BaCaLa2Se4 in P2/m | r²SCAN+rVV10 | elastic constant C44 48.7 GPa | elastic constant C55 49.2 GPa | elastic constant C66 35.5 GPa | elastic constant C15 -21.1 GPa | elastic constant C25 21.4 GPa | elastic constant C35 0.9 GPa